Calculations on Ba2NiCu3Si2 [P3m1] with DFT-r2SCAN yield a volume of 20.8 Å³/atom.